First-principles data

We ran r²SCAN on CeNiPd6 (space group Fm-3m) and found that its maximum local magnetic moment is 1.11 μ_B, its magnetic polarization J is 0.00 T, its absolute value of the spin polarization at E<sub>F</sub> is 0.0 % and its E(lowest non-FM order) − E(FM) is -79 meV per magnetic atom.